* tetragonal hafnium iron nickel silicide HfFeNiSi2 (space group I-4m2): MACE-MPA-0 (machine-learned potential) energy of formation -0.68 eV per atom
* orthorhombic magnesium cadmium zinc oxide Mg3Cd2ZnO6 (space group Amm2): r²SCAN+rVV10 lowest optical phonon at the zone centre (negative if imaginary) 39.16 cm⁻¹